DFT results

Compound	Space group	Case	Method	Remark	Result
a-Ga2O3 containing one V_O	-	180-atom sample no. 6, Fermi level at the conduction band minimum, against ½O2	HISS	a learned potential made the glass; not checked against measurements	min. E_f over sites (charge state 0) 3.36 eV
ZrO2 in the tetragonal P42/nmc structure with Cd replacing 3.12% of the cations, charge-balanced by vacancies on 1.56% of the O sites	-	stress-free, one quasi-random Zr31CdO63 cell	HSE	the same calculation in r2SCAN+rVV10 missed its lab check	mean static relative permittivity at constant strain 51.8; smallest principal component of the clamped static dielectric tensor 19.5; intermediate principal value of the clamped static dielectric tensor 66.9; greatest principal value of the static relative permittivity tensor at zero strain change 68.9
amorphous SiO2 bearing 4.1 OH groups per square nanometer	-	C atom (in C3H10N, which has no bond to the surface; bonded to 3 H and N) of reacted HNEtMe (turned into C3H10N (with H from the slab, with no bond to the surface)), coverage 0.69 per nm²	r²SCAN+rVV10	one small patch, and a learned potential made the glass; the surface is metastable, as it has a lower form; other products may be lower	C-H bond distance 1.09 Å; C-N bond distance 1.47 Å; height h above the top non-H atom of the adsorbate-free slab 1.7 Å
NO* → N* + O* on the Si-terminated IrSi(011) surface (b < a < c setting)	-	-	r²SCAN+rVV10//rev-vdW-DF2	not checked against measurements	ΔE_rxn (species adsorbed separately) -1.10 eV
surface reaction SiCl3OCH(CH2N(CH3)2)(CH3)(ads) → SiCl2OCH(CH2N(CH3)2)(CH3)(ads) + Cl(ads) on δ-Ni2Si(100) (Ni termination, b < a < c setting)	-	-	harmonic transition-state theory on rev-vdW-DF2	this method missed its lab check on barriers; it probably has a faster way to split; DFT didn't follow the whole path	log10 kf(200 °C) in s⁻¹ 9.5; log10 kf(300 °C) in s⁻¹ 10.0; log10 kf(400 °C) in s⁻¹ 10.3; log10(k_rev/s⁻¹) at 300 °C, per site at unit coverages -2.3; log10 of the reaction probability per incident gas molecule at 300 °C 0.0
InGaZnO4 in a low-density amorphous state at 5.24 g/cm³	-	Ga atom (bonded to 4 O; 3.15 Å from the defect) at interstitial H (charge -1; as H on metal; nearest metals Ga at 1.6 Å, Ga at 2.5 Å, In at 2.7 Å, Ga at 3.2 Å and Ga at 3.8 Å)	r²SCAN	such values missed their lab check; a learned potential made the glass; usually not the lowest form at this charge	⁷¹Ga QCC (C_Q) -14.4 MHz; EFG asymmetry parameter η 0.72
p(2×1)-O/Mo(110) (0.5 ML, threefold hollow)	-	surface Mo atom (bonded to H, O and 10 Mo, and to S of the adsorbate; 1.1 Å below the adsorbate-free surface's top heavy atom) beside reacted EtSH (split into C2H5S (on Mo) and H (on Mo)), coverage 0.89 per nm²	PBEsol ΔSCF on r²SCAN+rVV10 geometries	its lab check passed, but had no case like this; other products may be lower	Mo 3d5/2 core-level binding energy relative to EF (calibrated against one experimental peak) 228.09 eV; Mo 3d5/2 chemical shift referenced to the substrate's own Mo 3d5/2 line 0.19 eV
β-MoGe2	I4/mmm	r2SCAN structure	LAK	-	vF (Fermi-surface average) 5.80 ×10⁵ m/s
Al(iPr-amd) adsorbed on Cu(111)	-	iPr-amd: N,N'-diisopropylacetamidinate	rev-vdW-DF2	-	smallest bond length between Al of the adsorbate and Cu of the surface 2.44 Å; length of the Al–C bond in the adsorbed state 2.36 Å; longest C-C bond length in the adsorbate 1.53 Å; length of the Al–N bond in the adsorbed state 1.94 Å; longest intra-adsorbate C-N bond length 1.46 Å
two-atom system of uncharged Hf and Ir in free space	-	lowest electronic state found, head-on collision, by centre-of-mass energy	scalar-relativistic Hartree-Fock	not checked against measurements	distance of closest approach at 300 eV 0.983 Å; distance of closest approach at 1000 eV 0.759 Å; distance of closest approach at 3000 eV 0.578 Å
tetragonal PbTiO3(001) thin film (space group P4mm) with platinum (001) top and bottom electrodes shorted together	-	17 cation planes thick, ending in TiO2, fcc Pt strained to fit the film, abrupt single-domain model, with Zr in place of all the outermost cations at its top interface, at the bottom electrode	PBEsol with a finer k-mesh on r²SCAN+rVV10 geometries	the same calculation in r2SCAN+rVV10 missed its lab check; a band edge is near the Fermi level in r2SCAN+rVV10, so carriers may spill into the film; includes any change in the interface's bonding	change in electron Schottky barrier height on polarization reversal (P away from minus toward the electrode) 0.51 eV
Ba	No. 63	r2SCAN structure, axes a < c < b	GGA-PBEsol	the structure isn't fully relaxed; the lattice has imaginary phonons at 295 K in one or more functionals	areal ballistic conductance for transport normal to the (001) plane 0.214 ×10¹⁵ S/m²; areal ballistic conductance for transport normal to the (100) plane 0.230 ×10¹⁵ S/m²; areal ballistic conductance for transport normal to the (010) plane 0.212 ×10¹⁵ S/m²; areal ballistic conductance for transport normal to the (110) plane 0.226 ×10¹⁵ S/m²; areal ballistic conductance for transport normal to the (101) plane 0.240 ×10¹⁵ S/m²; areal ballistic conductance for transport normal to the (011) plane 0.229 ×10¹⁵ S/m²
[Al(HP2O7)(OH)(H2O)3]− in water	-	octahedral, singlet, ligand bound by 2 phosphoryl O, protonated at phosphoryl O; ligand, in any protonation state: pyrophosphate	B3LYP-D4/C-PCM with 12 explicit outer waters	-	average Al–O(phosphoryl) bond length 1.901 Å; average aluminum–hydroxide bond distance 1.882 Å; Al–water bond distance (avg.) 1.931 Å; number of H-bonds donated to outer-shell waters 4; number of HOH···solute hydrogen bonds from the outer waters 9
gaseous SF⁻	-	singlet, anion of: sulfur monofluoride	ωB97X-D3(BJ)	-	zero-point vibrational energy 0.041 eV; harmonic frequency 665 cm⁻¹
7-cation-layer free-standing (001) slab of α-PbO2-structured TiO2 (Pbcn)	-	indexed on a 4.5 × 5.5 × 4.9 Å cell, bare	r²SCAN+rVV10	not checked against measurements	surface stress along the 4.54 Å cell edge (tensile positive) 0.42 N/m; surface stress τ transverse to the 4.54 Å unit-cell edge (τ > 0 tensile) 0.44 N/m; unsigned shear surface stress along the cell's 4.54 Å side 0.00 N/m
polar orthorhombic (Pca21) HfO2 with Ba on 3.12% of the cation sites and compensating vacancies on 1.56% of the O sites	-	(001) film at 0% biaxial strain, one quasi-random Hf31BaO63 cell, uniform polarization reversal with the polar and spacer layers swapping roles	LDA	the same calculation in r2SCAN+rVV10 missed its lab check; real films switch at far lower fields	intrinsic switching field from the maximum slope of the energy path, forward 20.4 MV/cm; intrinsic Ec from the steepest slope of the path (backward) 14.2 MV/cm